- CdHg4SeS3Te (space group C222): DFT (LDA) (remark: doubtful: it includes the strain energy of another functional's geometry) energy of mixing from CdHg4Se4Te and CdHg4S4Te in the I-4m2 structure 5.611 meV/atom